DFT results

r²SCAN predicts that La<sub>3</sub>Co<sub>2</sub>In<sub>4</sub> in P3 has a density of states N(E) averaged over approximately E<sub>F</sub> ± 0.4 eV of 0.805 states/eV per atom.
r²SCAN predicts that a neutral vacant carbon site (Va<sub>C</sub>) (site 3 of 3) in HfZr<sub>4</sub>C<sub>5</sub> in C2/m (supercell of 30 atoms) has a density of states N(E) averaged over approximately E<sub>F</sub> ± 0.4 eV of 0.138 states/eV per atom.
OFR2 predicts that Cd substituting for Zn in VNi2Zn in P4/mmm (1 in 8) has a density of states N(E) averaged over approximately E<sub>F</sub> ± 0.4 eV of 0.731 states/eV per atom.
MS-B86bl predicts that a neutral native rhodium interstitial (Rh<sub>i</sub>) in La<sub>2</sub>Rh<sub>4</sub>AuAs<sub>3</sub> in P-4m2 (supercell of 30 atoms) (remark: doubtful: the average over energy may be far from the value at the Fermi level itself, and can even change the other way) has a density of states N(E) averaged over approximately E<sub>F</sub> ± 0.4 eV of 0.539 states/eV per atom.